Simulation summary

formula & symmetry & system & method & remark & result \\
\hline
near-interface Ga vacancy in a pseudomorphic Al₀.₅Ga₀.₅N/GaN(0001) heterostructure & - & GaN (0001̄) N-face against Al₀.₅Ga₀.₅N, interface 2, 4.2 Å into GaN, site bonded to 4 N & TASK & one site in one model; a metastable level in HSE06; a broken-symmetry spin state; the same calculation in HSE06 missed its lab check & thermodynamic charge transition level ε(+1/0) referenced to the GaN valence band maximum 0.06 eV \\
cubic BAs & - & P interstitial defect, defect charge +1, concentration 1e20 cm⁻³, carrier-phonon scattering not included & HSE06 (partly with r2SCAN force constants) + T-matrix and Boltzmann transport & the same calculation in r2SCAN missed its lab check on dopants that give free carriers; from a small supercell, whose images affect the defect strongly & decrease in the lattice contribution to the thermal conductivity at 300 K 95 %; extra thermal resistivity at T = 300 K 11 m K/kW \\
zinc-blende GaAs & F-43m & interstitial Ir, charge +2, spin 1/2, about Cs symmetry, nucleus: Ga with 1 Ir at 2.43 Å, 3 As at 2.66 to 2.74 Å and 3 Ga at 2.67 to 2.70 Å, part of the defect, 2.43 Å from the atom with the most spin & PBEsol on HSE06 geometries & - & spin density integrated over the atom's Voronoi cell 0.005 electrons \\
glassy In₂O₃ & - & O atom (neighbours In at 2.15 Å (which has 5 O), In at 2.16 Å (6 O), In at 2.18 Å (6 O), In at 2.42 Å (5 O); 2.75 Å from the defect) at an O vacancy (charge 0; the missing O was bonded to 4 In; nearest metals In at 1.8 Å, In at 1.9 Å, In at 2.2 Å, In at 2.9 Å and In at 3.5 Å), broadening = 1 eV, energy calibrated to expt. ZnO peak & r2SCAN with half a core hole & such values missed their lab check; a learned potential made the glass; it may ionize in a larger cell & O K-edge onset energy (σ = 0.25 Mb) 531.01 eV; center of mass of the O K-edge XAS spectrum between 528 and 548 eV 538.18 eV; O K-edge XAS peak position (1st of 2 peaks) 533.2 eV; O K-edge absorption peak energy (2nd of 2 peaks) 538.8 eV \\
interstitial-type C defect near the boundary of non-crystalline HfO₂ on non-crystalline InGaZn₄O₇ & - & 1.1 Å into the amorphous InGaZn4O7 from interface 2, bonded to 3 O at charge +4, bonded to 1 In + 2 O at charge 0 & HISS & one site in one model; a metastable level in HSE06; the glass itself may hold the carrier; includes a wider rearrangement of the stack; the defect moves or rebonds away from this site; not converged with the cell's size; the same calculation in HSE06 missed its lab check & Fermi level above the amorphous InGaZn₄O₇ VBM at which charge states +1 and 0 have equal formation energy 2.75 eV \\
amorphous gallium zinc oxide with an atomic Ga:Zn ratio of 1:1 & - & O atom (bonded to 2 Ga and 1 Zn; 2.49 Å from the defect) at interstitial H (charge -1; as H on metal; nearest metals Zn at 1.6 Å, Ga at 2.1 Å, Ga at 2.4 Å, Zn at 3.0 Å and Zn at 3.1 Å) & HSE06 on r2SCAN geometries & such values missed their lab check; a learned potential made the glass; usually not the lowest form at this charge & NQCC C_Q for ¹⁷O 4.98 MHz \\
α-cristobalite SiO2(101) with 4.9 single silanols per nm² & - & C atom (in C10H10O3Y; bonded to H, 2 C and Y; C-C 1.40 Å, C-Y 2.64 Å) of the adsorbed product of the step O-Y(C5H5)2* + O3 → O-Y(C5H5)(C5H5O3)* (earlier: YCp3 binds at O-H and loses Cp as CpH), coverage 0.61 per nm² & r2SCAN ΔSCF on r2SCAN+rVV10 geometries & not checked against measurements; the product may have lower forms & core-level C 1s binding-energy shift (relative to C bonded to H, 2 C and Y in gaseous YCp3) 0.64 eV; initial-state part of the C 1s shift (relative to C bonded to H, 2 C and Y in gaseous YCp3) 1.07 eV; final-state (screening) part of the C 1s shift (relative to C bonded to H, 2 C and Y in gaseous YCp3) -0.43 eV \\
Ga1 N1 & - & Be–Fe defect pair (Be(Ga)–Fe(Ga)), charge -1, spin 5/2, about C1 symmetry, nucleus: Fe with 4 N at 1.95 to 1.99 Å, part of the defect and with the most spin & hybrid DFT (HSE06) & - & spin density integrated over the atom's Voronoi cell 4.134 electrons; local s-channel spin population (PAW-sphere projection) 0.018 electrons; p-orbital spin population in the atom's PAW sphere 0.090 electrons; atomic d spin population ρd (PAW sphere) 3.932 electrons \\